Q: What does rev-vdW-DF2 give for SnTiMoTe6 (space group Cm)?
A: The atomic volume is 27.4 Å³ per atom.